{"compound": "CoPt2", "space_group": "I4/mmm", "method": "r²SCAN", "net moment [μB per atom]": 0.9}